Simulation summary

Si$_{5}$Ge$_{2}$Sn$_{3}$ [#8] was studied in PBEsol, where its a-axis length equals 21.41 Å, its lattice parameter b equals 4.078 Å, its length of lattice vector c equals 5.755 Å and its angle between the a and c axes of the conventional cell equals 105.4 degrees. Ga$_{3}$Al$_{9}$O$_{17}$N [#1] was studied in PBEsol, where its a-axis length equals 6.416 Å, its lattice parameter b equals 7.398 Å and its length of lattice vector c equals 7.463 Å. Ga$_{3}$P$_{2}$As [#44] was studied in PBEsol, where its a-axis length equals 3.896 Å, its lattice parameter b equals 11.69 Å, its length of lattice vector c equals 5.508 Å, its mass per unit volume equals 4.584 g/cc, its mean nearest-neighbor separation equals 2.367 Å and its minimum distance between any two atoms equals 2.355 Å. Bromine at the chlorine position (BrCl) in Sn$_{2}$SbCl [#166] (1 in 7) was studied in PBE, where its a-axis length equals 4.472 Å, its length of lattice vector c equals 21.58 Å, its average of the 6 shortest interatomic distances from the doping site equals 3.263 Å and its per-atom volume change ΔV/V$_{0}$ equals 0.879 %.